DFT results

a-Al2O3 between two TaN(001) contacts (4.8 extra O/nm²), Ta atom (bonded to 5 N at 2.05 to 2.18 Å; 2.2 Å from the defect's centre; in the electrode's outer plane) at an O vacancy (2.0 Å into the amorphous Al2O3 from the electrode's outer plane) in a stack
functional: PBEsol ΔSCF on r²SCAN geometries
remark: atoms' shifts narrowly missed their lab check; one small model of the interface; the stack has a lower, rebuilt form; includes a wider rearrangement of the stack
Ta 4f binding energy relative to gas-phase TaF5 (solid referenced to the Fermi level, gas to the vacuum level): -11.04 eV
Ta 4f CLS vs. the average BE in the defect-free electrode interior: 0.24 eV
Ta 4f core-level shift in the initial-state approximation, relative to the average for atoms inside the electrode in the absence of the defect: 0.20 eV
contribution of final-state effects to the tantalum 4f XPS shift from the mean peak position inside the electrode of the defect-free system: 0.04 eV